Calculated properties

When Bi substituting for As in chalcopyrite CdSnAs2 (I-42d) (1 in 16) is calculated with r2SCAN meta-GGA, the lattice constant a is 6.192 Å, the lattice constant c is 12.07 Å, the mean distance from the doped site to its 4 nearest neighbours is 2.856 Å and the change in volume per atom is 1.835 %.

We ran PET-OMat-S (machine-learned potential) on a (11-20) slab of rhombohedral LaFe₂Si (R-3m) (film thickness 8.1 Å) and found that its surface energy is 1.48 J/m².

When a substitutional vanadium impurity at the tungsten site in hexagonal WMo₂Se₂Te₄ (P-6m2) (substitution level 1/4) is calculated with optPBE-vdW, the calculated widest gap near the Fermi level is 0.413 eV and the calculated gap between filled and empty levels is 0.000 eV.

We ran r2SCAN meta-GGA on a sheet of monoclinic PtSnNb₂S₈ (Pm) (1-layer slab) and found that its calculated band gap is 0.00 eV.